DFT results

Formula, Symmetry, System, Theory, "Nearest-neighbour distance d_NN of O (neighbour: Al), charge +1 [angstrom]", Magnitude of the O displacement from its lattice site for defect charge +1 [angstrom], "Nearest-neighbour distance d_NN of O (neighbour: Al), charge -1 [angstrom]", Magnitude of the O displacement from its lattice site for defect charge -1 [angstrom]
ordered Ga0.5Al0.5Sb, P-4m2, "oxygen-for-antimony substitution (O_Sb), ordered alloy", HSE06 hybrid DFT, 1.74, 0.97, 1.73, 1.26